First-principles data

Calculations on a superlattice of alternating (110) layers of perovskite SrTiO3 and BaZrO3 (3 and 1 cation planes in turn, stress-free, space group Pmc21, pseudocubic axes a ≤ b) with r2SCAN+rVV10 (remark: not checked against measurements; omits the quantum motion that keeps real SrTiO3 non-polar) yield a mean polar displacement of Ti along a of 0.000 Å, a mean polar displacement of Ti along b of 0.000 Å and a mean polar displacement of Ti along c of 0.163 Å.

Calculations on rutile TiO2 with 2 Al for Ti and 1 O vacancy in 8 formula units (lowest arrangement found, (001) film at -2% biaxial strain, space group Cm, the ideal rutile cell's axes a ≤ b) with GGA-PBEsol (remark: not checked against measurements; undoped rutile TiO2 comes out much too soft; includes local shifts around the defects) yield a mean polar displacement of Ti along a of 0.035 Å, a mean polar displacement of Ti along b of 0.035 Å, a mean polar displacement of Ti along c of 0.048 Å and an ionic polarization from formal charges of 12.3 μC/cm².

With GGA-PBEsol, we obtain for Ta/N co-substituted rutile TiO2 (1 Ti-site Ta and 1 O-site N per 16 f.u.) (energetically most favorable arrangement found, stress-free monoclinic cell (Cm), referred to ideal rutile axes with a ≤ b) (remark: not checked against measurements; functionals disagree on how polar it is; undoped rutile TiO2 comes out much too soft; includes local shifts around the defects) a mean polar displacement of Ti along a of 0.025 Å, a mean polar displacement of Ti along b of 0.025 Å and a mean polar displacement of Ti along c of 0.004 Å.

Calculations on perovskite SrTiO3 with 4 Ca for Sr in 8 formula units (one quasi-random cell, stress-free, space group Pmm2, pseudocubic axes a ≤ b ≤ c) with LDA (remark: not checked against measurements; the perovskite cell's tilts and polarity may come from its cation order; omits the quantum motion that keeps real SrTiO3 non-polar; includes local shifts around the defects) yield a mean polar displacement of Ti along a of 0.000 Å, a mean polar displacement of Ti along b of 0.000 Å and a mean polar displacement of Ti along c of 0.141 Å.

With GGA-PBEsol, we obtain for CaTiO3 (perovskite, 8 f.u.) with Nb-for-Ti substitution (×2) and Ca vacancy (×1) (zero-stress geometry in P1, lowest-energy atomic arrangement found, axes chosen so that apc ≤ bpc ≤ cpc) (remark: not checked against measurements; includes local shifts around the defects) a mean polar displacement of Ti along a of 0.013 Å, a mean polar displacement of Ti along b of 0.058 Å and a mean polar displacement of Ti along c of 0.094 Å.

With LDA, we obtain for rutile TiO2 with 1 Al for Ti and 1 V for Ti in 16 formula units (lowest arrangement found, stress-free, space group Cm, the ideal rutile cell's axes a ≤ b) (remark: not checked against measurements; undoped rutile TiO2 comes out much too soft; includes local shifts around the defects) a mean polar displacement of Ti along a of 0.006 Å, a mean polar displacement of Ti along b of 0.006 Å and a mean polar displacement of Ti along c of 0.023 Å.

With r2SCAN+rVV10, we obtain for (Ga, Ta) co-doped rutile TiO2 with 2 Ga and 2 Ta on Ti sites in 8 formula units (energetically most favorable arrangement found, stress-free monoclinic cell (Cm), referred to ideal rutile axes with a ≤ b) (remark: not checked against measurements; functionals disagree on whether it's polar; undoped rutile TiO2 comes out much too soft; includes local shifts around the defects) a mean polar displacement of Ti along a of 0.004 Å, a mean polar displacement of Ti along b of 0.004 Å and a mean polar displacement of Ti along c of 0.037 Å.

With GGA-PBEsol, we obtain for (Ga, Ta) co-doped rutile TiO2 with 1 Ga and 1 Ta on Ti sites in 8 formula units (energetically most favorable arrangement found, stress-free monoclinic cell (Cm), referred to ideal rutile axes with a ≤ b) (remark: not checked against measurements; undoped rutile TiO2 comes out much too soft; includes local shifts around the defects) a mean polar displacement of Ti along a of 0.023 Å, a mean polar displacement of Ti along b of 0.023 Å and a mean polar displacement of Ti along c of 0.032 Å.

Calculations on SrTiO3 with the perovskite structure ((111) film clamped to the lattice of SrIrO3, space group Cc, pseudocubic axes a ≤ b ≤ c) with r2SCAN+rVV10 (remark: not checked against measurements; functionals disagree on how polar it is; omits the quantum motion that keeps real SrTiO3 non-polar) yield a mean polar displacement of Ti along a of 0.064 Å, a mean polar displacement of Ti along b of 0.053 Å and a mean polar displacement of Ti along c of 0.053 Å.

Calculations on perovskite SrTiO3 with 1 Zr for Ti in 8 formula units (stress-free, space group R3, pseudocubic axes a ≤ b ≤ c) with GGA-PBEsol (remark: not checked against measurements; omits the quantum motion that keeps real SrTiO3 non-polar; includes local shifts around the defects) yield a mean polar displacement of Ti along a of 0.074 Å, a mean polar displacement of Ti along b of 0.074 Å and a mean polar displacement of Ti along c of 0.074 Å.

With GGA-PBEsol, we obtain for SrTiO3 with the perovskite structure ((110) film at -3% biaxial strain, space group Imm2, pseudocubic axes a ≤ b) (remark: not checked against measurements; functionals disagree on whether it's polar; omits the quantum motion that keeps real SrTiO3 non-polar) a mean polar displacement of Ti along a of 0.041 Å, a mean polar displacement of Ti along b of 0.041 Å and a mean polar displacement of Ti along c of 0.000 Å.

Calculations on (Pb, Ta) co-doped rutile TiO2 with 1 Pb and 2 Ta on Ti sites in 8 formula units (energetically most favorable arrangement found, stress-free monoclinic cell (Cm), referred to ideal rutile axes with a ≤ b) with GGA-PBEsol (remark: not checked against measurements; undoped rutile TiO2 comes out much too soft; includes local shifts around the defects) yield a mean polar displacement of Ti along a of 0.124 Å, a mean polar displacement of Ti along b of 0.124 Å and a mean polar displacement of Ti along c of 0.060 Å.

Calculations on perovskite-phase SrTiO3 with Zr occupying 1 of the Ti sites in 4 formula units ((001) epilayer on SrRuO3 with no strain relaxation, space group P1, pseudocubic axes chosen so that a ≤ b) with LDA (remark: not checked against measurements; functionals give different space groups; for one orientation of the dopants; omits the quantum motion that keeps real SrTiO3 non-polar; includes local shifts around the defects) yield a mean polar displacement of Ti along a of 0.001 Å, a mean polar displacement of Ti along b of 0.002 Å and a mean polar displacement of Ti along c of 0.082 Å.

With r2SCAN+rVV10, we obtain for a rutile TiO2 supercell of 8 formula units with 1 Ti replaced by Be and another 1 Be added interstitially (lowest in energy of the arrangements tried, relaxed to σij = 0, P1 space group, indexed on the ideal rutile cell with a ≤ b) (remark: not checked against measurements; the rutile cell is partly reconstructed; undoped rutile TiO2 comes out much too soft; includes local shifts around the defects) a mean polar displacement of Ti along a of 0.020 Å, a mean polar displacement of Ti along b of 0.017 Å and a mean polar displacement of Ti along c of 0.001 Å.

With r2SCAN+rVV10, we obtain for TiO2:In,Li (rutile, 2 In_Ti + 2 Li_i in 8 f.u.) (lowest in energy of the arrangements tried, relaxed to σij = 0, C2 space group, indexed on the ideal rutile cell with a ≤ b) (remark: not checked against measurements; undoped rutile TiO2 comes out much too soft; includes local shifts around the defects) a mean polar displacement of Ti along a of 0.000 Å, a mean polar displacement of Ti along b of 0.000 Å and a mean polar displacement of Ti along c of 0.028 Å.

Calculations on perovskite SrTiO3 with 2 Sc for Ti and 1 O vacancy in 8 formula units (lowest arrangement found, stress-free, space group Pm, pseudocubic axes a ≤ b ≤ c) with LDA (remark: not checked against measurements; its symmetry isn't settled; omits the quantum motion that keeps real SrTiO3 non-polar; includes local shifts around the defects) yield a mean polar displacement of Ti along a of 0.036 Å, a mean polar displacement of Ti along b of 0.000 Å and a mean polar displacement of Ti along c of 0.030 Å.